DFT results

HSE06 ΔSCF on r²SCAN+rVV10 geometries gives a surface O atom (bonded to 3 Hf, and to Al of the adsorbate; 1.3 Å below the adsorbate-free surface's top heavy atom) beside intact adsorbed AlMe3 on hydroxylated m-HfO2(-111) with terminal and bridging OH coverages of 2.3 and 2.3 nm⁻² (adsorption density 0.76 nm⁻²) (remark: its lab check passed, but had no case like this) a core-level O 1s binding energy (from the vacuum level of the adsorbate-free surface, calibrated to one measured line) of 535.24 eV and a core-level O 1s binding-energy shift (relative to the substrate's own line) of 0.05 eV.
r²SCAN ΔSCF on r²SCAN+rVV10 geometries gives a surface O atom (bonded to Si, and to Mo of the adsorbate; 0.5 Å below the adsorbate-free surface's top heavy atom; one of 2 alike) beside the adsorbed product of the step O-H* + O-MoOCl3* → (O)2MoOCl2* + HCl (earlier: MoOCl4 binds at O-H and loses Cl as HCl) on amorphous SiO2 with 4.1 OH per nm² (coverage 0.69 per nm²) (remark: its lab check passed, but had no case like this; one small patch, and a learned potential made the glass; the surface is metastable, as it has a lower form; the product may have lower forms) a core-level O 1s binding energy (from the vacuum level of the adsorbate-free surface, calibrated to one measured line) of 537.77 eV, a core-level O 1s binding-energy shift (relative to the substrate's own line) of -0.43 eV, an initial-state part of the O 1s shift (relative to the substrate's own line) of 0.52 eV and a final-state (screening) part of the O 1s shift (relative to the substrate's own line) of -0.95 eV.
HSE06 ΔSCF on r²SCAN+rVV10 geometries gives an O atom (bonded to H and C, and to Al of the surface) of intact adsorbed iPrOH on amorphous Al2O3 surface at a coverage of 7.2 F atoms per nm² (adsorption density 0.90 nm⁻²) (remark: its lab check passed, but had no case like this; one small patch, and a learned potential made the glass; the surface is metastable, as it has a lower form) a core-level O 1s binding energy (from the vacuum level of the adsorbate-free surface, calibrated to one measured line) of 540.79 eV and a core-level O 1s binding-energy shift (relative to the substrate's own line) of 3.08 eV.